Simulation summary

MgZrO3 (Imma, orthorhombic)
functional: DFT-HSE06
volume: 11.8 Å³ per atom